Computed values

Calculations on CdCl6V2 (space group C2/m, No. 12) with PBEsol+DMFT (remark: not the ground state) yield a largest persistent d-electron local moment in the paramagnet of 2.972 μB and a largest equal-time local magnetic moment of any d shell of 3.048 μB.
Calculations on FeLa2LiO6 (space group R-3, No. 148) with PBEsol+DMFT (remark: not the ground state) yield a largest persistent d-electron local moment in the paramagnet of 2.829 μB and a largest equal-time local magnetic moment of any d shell of 3.097 μB.
Calculations on the (110) facet of pyrite-type rhodium dioxide (3.4 Å thin film) with PBEsol+DMFT yield a largest persistent d-electron local moment in the paramagnet of 0.161 μB, a largest equal-time local magnetic moment of any d shell of 1.429 μB and a quasiparticle mass renormalization of 1.177.
Calculations on Mn2Zn5Ga (space group Pbam) with PBEsol+DMFT yield a largest persistent d-electron local moment in the paramagnet of 2.502 μB and a largest equal-time local magnetic moment of any d shell of 2.892 μB.
Calculations on phosphorus at the boron position (P_B) in B2FeTa2 (space group P4/mbm, No. 127) (substitution level 1/12) with PBEsol+DMFT yield a largest persistent d-electron local moment in the paramagnet of 1.625 μB and a largest equal-time local magnetic moment of any d shell of 2.167 μB.
With PBEsol+DMFT, we obtain for neutral hydrogen at an interstitial site (H_i) in NbO4V (space group Pmma, No. 51) (24-atom supercell) a largest persistent d-electron local moment in the paramagnet of 1.618 μB and a largest equal-time local magnetic moment of any d shell of 2.058 μB.
Calculations on Ga2IrMn2Ni3 (space group P-4m2, No. 115) with PBEsol+DMFT yield a largest persistent d-electron local moment in the paramagnet of 3.409 μB and a largest equal-time local magnetic moment of any d shell of 3.593 μB.
With PBEsol+DMFT, we obtain for La4HfZrRu2As4O4 (space group I-42m) a largest persistent d-electron local moment in the paramagnet of 0.250 μB, a largest equal-time local magnetic moment of any d shell of 1.538 μB and a quasiparticle mass renormalization of 1.210.
With PBEsol+DMFT, we obtain for a (001) thin film of ScSiTi (film thickness ~7 Å, plane indexed on the ordered lattice, Y replacing the outermost Sc atoms) a largest persistent d-electron local moment in the paramagnet of 0.324 μB, a largest equal-time local magnetic moment of any d shell of 1.653 μB and a quasiparticle mass renormalization of 1.327.
Calculations on vanadium at the germanium position in germania (GeO2) (space group I4/m, No. 87) (dopant: V, 25%) with PBEsol+DMFT yield a largest persistent d-electron local moment in the paramagnet of 0.920 μB and a largest equal-time local magnetic moment of any d shell of 1.548 μB.
With PBEsol+DMFT, we obtain for a neutral vacant molybdenum site (Va_Mo) in AlMn2Mo (space group Fm-3m, No. 225) (32-atom supercell) a largest persistent d-electron local moment in the paramagnet of 2.830 μB and a largest equal-time local magnetic moment of any d shell of 3.200 μB.
Calculations on inverse trirutile Cr2WO6 (space group P42/mnm) with PBEsol+DMFT (remark: not the ground state) yield a largest persistent d-electron local moment in the paramagnet of 2.910 μB and a largest equal-time local magnetic moment of any d shell of 3.060 μB.